First-principles data

formula, functional, "shortest Ta-Cl distance, centre to ligand [Å]", maximum centre–ligand Ta–Cl bond distance [Å], "Ta-S bond distance, center to ligand [Å]", central Ta atomic charge from intrinsic atomic orbitals [e], QTAIM charge on the central Ta [e]
gaseous TaCl4(StBu), PBE0-D3(BJ), 2.285, 2.314, 2.314, 1.22, 2.50